First-principles data

Formula, System, Functional, Remark, Result
gas-phase reaction Ru(Me-amd)2(CO)2 → Ru(Me-amd)(CO)2 + Me-amd, "Me-amd: N,N'-dimethylacetamidinate", RPBE//PBE0-D3(BJ), not checked against measurements, reaction enthalpy ΔrH at T = 298 K 221.8 kJ mol⁻¹
amorphous SiO₂ surface bearing 4.1 OH groups per nm², "reaction Ru(tmm)(CO)3 → Ru(tmm)(CO)2* + CO (Ru(tmm)(CO)3 = tricarbonyl(trimethylenemethane)ruthenium) at a full inhibitor layer of methanesulfonic acid (bound by MeSO3H + OH* → CH3SO3* + H2O; 3.4 per nm²), less one molecule per cell,, in-plane cell area 1.45 nm²", HSE06-D3(BJ)//r2SCAN+rVV10, not checked against measurements; one patch of a glass that a learned potential made; the slab has a lower form, "energy of the transition state with respect to the separated reactants 1.05 eV; Ea from the adsorbed state 1.94 eV; change in transition-state energy on inhibition, inhibited minus uninhibited, most favourable site on each surface 0.11 eV"
"tricarbonyl(1,3-cyclohexadiene)ruthenium adsorbed on Si(100)-(2×1), with one H on each dimer atom", "non-dissociative adsorption, θ = 0.85 nm⁻²", HSE06-D3//r2SCAN+rVV10, not checked against measurements, "adsorption energy, defined as E(adsorbate/surface) − E(surface) − E(free adsorbate) -0.60 eV"
otherwise H-passivated Si(110) surface, "reaction SiH2Cl2(g) → SiHCl2* + H* (dissociative adsorption; SiHCl2 goes to the Ge atom and H to the Si atom) at two bonded surface atoms (bare Si and bare Ge), in-plane supercell area 1.25 nm²", transition-state theory on HSE06-D3(BJ)//r2SCAN+rVV10 with a CCSD(T) cluster correction, r2SCAN+rVV10 missed its lab check on barriers, common logarithm of the rate constant in s⁻¹ for the adsorbed reactant to cross the barrier at 800 °C 9.2; common logarithm of the rate constant in s⁻¹ for the adsorbed reactant to cross the barrier at 1000 °C 9.6